Calculated properties

Task: estimate the RPBE on r²SCAN geometries result for Hf diffusion by exchange with a vacancy in Ti (space group #194) (on the Ti sublattice, in a pair with one Ti vacancy) (remark: not checked against measurements; a structure wasn't relaxed in its final electronic state).
Answer: migration barrier within the (001) plane 0.55 eV, upper-bound activation energy for migration in three dimensions 0.59 eV, peak energy of the highest impurity–vacancy exchange step, measured from the most strongly bound impurity–vacancy pair 0.39 eV and solute–vacancy binding energy (positive = attractive) 0.09 eV

Task: estimate the optB86b-vdW on r²SCAN geometries result for Os diffusion by exchange with a vacancy in Ti$_3$SiC$_2$ (space group #194) (on the Si sublattice, in a pair with one Si vacancy) (remark: not checked against measurements; activation energies built on it missed their lab check).
Answer: migration barrier within the (001) plane 0.77 eV and peak energy of the highest impurity–vacancy exchange step, measured from the most strongly bound impurity–vacancy pair 0.54 eV

Task: estimate the r2SCAN meta-GGA result for diffusion of the pair of substitutional Si and a vacancy on Al sites along the coincidence interface of Al3Sc(111) with O-terminated α-quartz SiO2(0001) (matched at 3:4 surface cells, rotated by 30°, SiO2 strained by 1.7% and 1.7%) (remark: this method missed its lab check; an idealized interface; a lower structure may exist).
Answer: migration barrier E$_m$, [10$\bar{1}$] direction 2.18 eV, migration barrier E$_m$, [$\bar{1}$2$\bar{1}$] direction 2.18 eV, migration barrier along the easiest direction, referenced to bulk 1.01 eV and migration barrier in the easiest direction minus the bulk's, plus the segregation energy -1.13 eV

Q: What does RPBE on r²SCAN geometries give for Be diffusion by exchange with a vacancy in Os (space group #194) (on the Os sublattice, in a pair with one Os vacancy) (remark: not checked against measurements)?
A: The migration barrier in all three dimensions is 2.27 eV, the peak energy of the highest impurity–vacancy exchange step, measured from the most strongly bound impurity–vacancy pair is 0.49 eV and the solute–vacancy binding energy (positive = attractive) is 0.25 eV.

Task: estimate the RPBE result for diffusion of the pair of substitutional P and a vacancy on Al sites along the Σ3 (111)[1-10] symmetric tilt grain boundary in CsCl-type RhAl (remark: not checked against measurements).
Answer: migration barrier E$_m$, [1$\bar{1}$0] direction 1.46 eV, migration barrier E$_m$, [11$\bar{2}$] direction 1.46 eV, migration barrier along the easiest direction, referenced to bulk -0.67 eV and migration barrier in the easiest direction minus the bulk's, plus the segregation energy -2.32 eV

Task: estimate the r2SCAN meta-GGA result for diffusion of the interstitial N along the coincidence interface of Si-terminated NiSi2(111) with Si-terminated 3C-SiC(111) (9:13 supercell match, relative rotation 13.9°, with the strain (2.9% and 2.9%) applied to SiC) (remark: this method missed its lab check; an idealized interface).
Answer: migration barrier E$_m$, [$\bar{1}$01] direction 1.85 eV, migration barrier E$_m$, [1$\bar{2}$1] direction 1.85 eV, migration barrier along the easiest direction, referenced to bulk 1.44 eV and migration barrier in the easiest direction minus the bulk's, plus the segregation energy -0.53 eV

Task: estimate the r2SCAN meta-GGA result for Pt migration by the vacancy mechanism in MoC (space group P-6m2) (on Mo's site, paired with a vacancy of Mo) (remark: not checked against measurements; activation energies built on it missed their lab check).
Answer: migration barrier within the (001) plane 3.33 eV, upper-bound activation energy for migration in three dimensions 3.62 eV and peak energy of the highest impurity–vacancy exchange step, measured from the most strongly bound impurity–vacancy pair 3.27 eV

Task: estimate the r2SCAN meta-GGA result for migration of the Mo interstitial in α-quartz GeO$_2$ (path: the lowest for long-range travel along one line, charge +2) (remark: not checked against measurements).
Answer: E$_{mig}$ 1.27 eV